Compound	Symmetry	Functional	Bulk modulus B_0 [GPa]
Mg5NiPd4	#123	r2SCAN meta-GGA	104